1. ZrTiSnS6 in R3, sheet, 2 layers: rVV10 average distance from each atom to its closest neighbor 2.491 Å, thickness between the outermost atoms 8.744 Å, mean interlayer d-spacing 5.830 Å
2. VGe2 in P6222, hexagonal, (11-20) slab, 6.3 Å film: r²SCAN average distance from each atom to its closest neighbor 2.523 Å, film thickness (nucleus to nucleus) 4.932 Å, shortest interatomic distance 2.499 Å
3. gamma-CsPbI3 in Pnma, orthorhombic, (001) slab, 8.8 Å film: HSE average distance from each atom to its closest neighbor 3.291 Å, film thickness (nucleus to nucleus) 7.562 Å, shortest interatomic distance 3.053 Å
4. Ti3In in Fm-3m, cubic, (110) slab, 4.6 Å film: GGA-PBEsol average distance from each atom to its closest neighbor 2.716 Å
5. BaPdO3 in C2/m, monoclinic, (100) slab, 9.7 Å film: HSE average distance from each atom to its closest neighbor 2.128 Å, film thickness (nucleus to nucleus) 7.950 Å, shortest interatomic distance 1.979 Å
6. LaIr4B4 in P42/n, (001) surface, 5.9 Å film: r²SCAN average distance from each atom to its closest neighbor 2.111 Å, film thickness (nucleus to nucleus) 4.375 Å, shortest interatomic distance 1.980 Å
7. La3Pd2CuIn3 in P-62m, hexagonal, (10-10) slab, 19.7 Å film: r²SCAN average distance from each atom to its closest neighbor 2.917 Å, film thickness (nucleus to nucleus) 18.51 Å, shortest interatomic distance 2.768 Å
8. CaZrNi2Sb2 in R3m, rhombohedral, (11-20) slab, 6.5 Å film: r²SCAN average distance from each atom to its closest neighbor 2.572 Å, film thickness (nucleus to nucleus) 4.877 Å, shortest interatomic distance 2.460 Å
9. Y3NiIn3Sn2 in P-62m, hexagonal, (10-10) slab, 19.5 Å film: r²SCAN average distance from each atom to its closest neighbor 2.856 Å, film thickness (nucleus to nucleus) 17.70 Å, shortest interatomic distance 2.700 Å
10. Mg2Ni3P in P63/mmc, hexagonal, (10-10) slab, 12.7 Å film: r²SCAN average distance from each atom to its closest neighbor 2.396 Å, film thickness (nucleus to nucleus) 11.51 Å, shortest interatomic distance 2.180 Å
11. YScO3 in Pnma, orthorhombic, (001) slab, 8.1 Å film: HSE average distance from each atom to its closest neighbor 2.089 Å, film thickness (nucleus to nucleus) 7.059 Å, shortest interatomic distance 2.003 Å
12. Nb5Co in Cmmm, orthorhombic, (010) slab, 13.3 Å film: r²SCAN average distance from each atom to its closest neighbor 2.666 Å, film thickness (nucleus to nucleus) 11.12 Å, shortest interatomic distance 2.538 Å
13. Ta2Te3 in C2/m, monoclinic, freestanding sheet, 1 layer: r²SCAN+D3(BJ) average distance from each atom to its closest neighbor 2.799 Å, thickness between the outermost atoms 4.874 Å, a-axis lattice constant 3.466 Å, b 20.51 Å
14. Cs2MnBr6 in Fm-3m, cubic, (111) slab, 12.2 Å film: HSE average distance from each atom to its closest neighbor 2.763 Å, film thickness (nucleus to nucleus) 9.171 Å, shortest interatomic distance 2.461 Å
15. ScHfIr2 in P4/mmm, tetragonal, (110) slab, 4.4 Å film: r²SCAN average distance from each atom to its closest neighbor 2.692 Å, film thickness (nucleus to nucleus) 2.350 Å, shortest interatomic distance 2.664 Å
16. Cs2TlSb in Imm2, (100) surface, 9.2 Å film: r²SCAN average distance from each atom to its closest neighbor 3.318 Å, film thickness (nucleus to nucleus) 9.521 Å, shortest interatomic distance 2.783 Å
17. Ba2TaS2Se2 in I4/mmm, tetragonal, (100) slab, 11.9 Å film: r²SCAN average distance from each atom to its closest neighbor 2.696 Å, film thickness (nucleus to nucleus) 9.897 Å, shortest interatomic distance 2.250 Å
18. Ti2CoNi2Si4 in P3m1, trigonal, (11-20) slab, 3.8 Å film: r²SCAN average distance from each atom to its closest neighbor 2.262 Å, film thickness (nucleus to nucleus) 2.120 Å, shortest interatomic distance 2.189 Å
19. V4ZnGeC2 in P-6m2, hexagonal, (11-20) slab, 4.4 Å film: r²SCAN average distance from each atom to its closest neighbor 2.091 Å, film thickness (nucleus to nucleus) 2.911 Å, shortest interatomic distance 1.942 Å
20. La6Co2Pd in P-31m, (11-20) surface, 7.0 Å film: r²SCAN average distance from each atom to its closest neighbor 2.576 Å, film thickness (nucleus to nucleus) 5.148 Å, shortest interatomic distance 2.296 Å
21. LaRu2NiGa4 in R-3m, rhombohedral, (10-10) slab, 4.8 Å film: r²SCAN average distance from each atom to its closest neighbor 2.493 Å, film thickness (nucleus to nucleus) 4.414 Å, shortest interatomic distance 2.341 Å
22. HfRhCoGa in F-43m, cubic, (110) slab, 4.3 Å film: GGA-PBEsol average distance from each atom to its closest neighbor 2.456 Å, film thickness (nucleus to nucleus) 2.235 Å, shortest interatomic distance 2.390 Å
23. LaAg2Zn in R-3m, rhombohedral, (11-20) slab, 4.6 Å film: r²SCAN average distance from each atom to its closest neighbor 2.814 Å, film thickness (nucleus to nucleus) 2.668 Å, shortest interatomic distance 2.725 Å
24. WNi4 in I4/m, (101) surface, 9.0 Å film: r²SCAN average distance from each atom to its closest neighbor 2.433 Å, film thickness (nucleus to nucleus) 8.135 Å, shortest interatomic distance 2.407 Å